Task: estimate the HSE06 hybrid DFT result for ordered Mg₀.₄Zn₀.₂Cd₀.₄S (Imm2) (remark: doubtful: it includes the strain energy of another functional's geometry).
Answer: energy of mixing from Mg2Zn3S5 and Mg2Cd3S5 in the Imm2 structure 1.945 meV/atom